* aqueous cleavage of the Si-C bond of Si(OH)3-CH2NH2 (a cluster model of a low-k film, as made or after a plasma) by acid hydrolysis with H3O⁺, 3 further explicit waters, etchant at 1 mol/L, associative path: ωB97M-V/SMD//B3LYP-D4 (remark: this method missed its lab check) Gibbs free energy barrier at 25 °C (largest rise from the reactants or any preceding minimum) 159.7 kJ mol⁻¹, log10 of the Eyring rate constant per bond (s⁻¹) at 25 °C and 1 M etchant -15.2, common logarithm of the per-bond second-order rate constant k_2 in L mol⁻¹ s⁻¹ (Eyring theory, 25 °C, infinite dilution) -7.9
* the gas-phase reaction BCl(NMe2)2 → BCl(NMe2) + NMe2: a collision-limit estimate on CCSD(T)//PBE0-D3(BJ) (remark: not checked against measurements) upper limit of log10 k∞ (k∞ in s⁻¹) at 200 °C -30.9, upper limit of log10 k∞ (k∞ in s⁻¹) at 300 °C -22.0, upper limit of log10 k∞ (k∞ in s⁻¹) at 400 °C -15.8
* Cu (111), bare, reaction RuO4 → RuO3* + O* at a full inhibitor layer of diethyl sulfide (bound by Et2S → C4H9S* + ½ H2; 2.7 per nm²), 1.48 nm² cell: r²SCAN+rVV10 (remark: not checked against measurements; the inhibitors move aside, over an unknown barrier) energy of the adsorbed products relative to the separated reactants -3.32 eV
* molybdenum (Im-3m, cubic), interstitial Cl diffusion, under 1 bar each of HCl and H2, as if the solution stayed dilute and no compound formed: RPBE + harmonic transition-state theory on rescaled r²SCAN geometries and vibrations (remark: not checked against measurements) base-10 logarithm of the permeability in atoms per meter per second at 100 °C -82.1, base-10 logarithm of the permeability in atoms per meter per second at 400 °C -38.0, base-10 logarithm of the permeability in atoms per meter per second at 800 °C -17.4
* reaction Nb(Cp)* → Nb* + (Cp)* on Si-terminated NbSi2(10-12): harmonic transition-state theory on RPBE//rev-vdW-DF2 (remark: the surface itself rearranges; a much lower path may exist; DFT didn't follow the whole path) lg(k_rev/s⁻¹) at 300 °C, site-normalised, unit coverages 5.1
* C (Fd-3m), Si on C's site at the coherent twin boundary on (111), charge 0: PBEsol on r²SCAN geometries (remark: not checked against measurements) segregation energy at the site closest to the fault plane (negative = bound) -0.211 eV
* Rh2Si (Pnma), (101) surface, outer planes as cut: Si/Rh/Rh/Rh at depths of 0.0/0.2/0.5/0.7 Å, number 1 by rising energy of 2 such terminations, which differ deeper down, axes: 5.5 × 3.9 × 7.4 Å: rev-vdW-DF2 (remark: not checked against measurements) γ_surf (at mid-range chemical potentials) 2.24 J/m^2, γ_surf (Si-poor limit) 2.35 J/m^2, γ_surf (Si-rich limit) 2.14 J/m^2
* CH2CH(a) → CH2(a) + CH(a), NiSi(111), Ni/Si termination: harmonic transition-state theory on r²SCAN+rVV10//rev-vdW-DF2 (remark: the same calculation in rev-vdW-DF2 missed its lab check on barriers; the barrier may be too low, as DFT didn't follow the whole path) log₁₀ of the forward rate constant k_f (s⁻¹) at 200 °C -7.3, log₁₀ of the forward rate constant k_f (s⁻¹) at 300 °C -3.7, log₁₀ of the forward rate constant k_f (s⁻¹) at 400 °C -1.1, lg(k_rev/s⁻¹) at 300 °C, site-normalised, unit coverages -1.6
* a free-standing (100) film of 8 cation layers cut from rock salt (Fm-3m) MgO, at +2% biaxial strain, bare: r²SCAN on r²SCAN+rVV10 geometries (remark: not checked against measurements) γ_surf (mean of both faces, relative to the equally strained crystal) 1.19 J/m^2, energy relative to the bulk rock salt (Fm-3m) phase without strain 182 meV per cation, energy of the equally strained crystal that it was cut from relative to the bulk rock salt (Fm-3m) phase without strain 12.3 meV per cation, abs(E_vac(top face) − E_vac(bottom face)) 0.00 eV
* bare (0001)-oriented ruthenium surface, Cl atom (in Cl2Si; bonded to Si) of reacted SiHCl3 (split into Cl2Si (on Ru), H (on Ru) and Cl (on Ru)), coverage 0.99 per nm²: r²SCAN on r²SCAN+rVV10 geometries (remark: other products may be lower) ground-state q_Bader(Cl) -0.74 e, final-state partial charge on Cl from Bader analysis, including the charge of the core hole -0.07 e, core-hole-induced increase in the adsorbate's Bader electron count (overestimates CT) 0.83
* titanium disilicide (Fddd, orthorhombic), C54 structure, axes b < a < c, in biaxial tension in (100), equal strains in the plane, free along its normal: r2SCAN mean in-plane Cauchy stress at a biaxial strain of 0.8% 3.58 GPa, mean in-plane Cauchy stress at a biaxial strain of 2% 8.37 GPa, mean in-plane Cauchy stress at a biaxial strain of 4% 14.9 GPa, mean in-plane Cauchy stress at a biaxial strain of 6% 19.9 GPa, mean in-plane Cauchy stress at a biaxial strain of 8% 23.5 GPa
* first transition state in the aqueous cleavage of the Si-F bond of Si(OSiH3)2(OH)-F (a cluster model of fluorinated SiO2) by OH⁻, 3 further explicit waters, etchant at 1 mol/L, associative path; at this point: Si-O forms and 2 H transfers: B3LYP-D4/C-PCM Si(central)–F(leaving) bond length 1.665 Å, magnitude of the imaginary wavenumber 141 cm-1, Si···O distance for the bond being formed 2.251 Å, entering group–reaction centre–leaving group angle 178 deg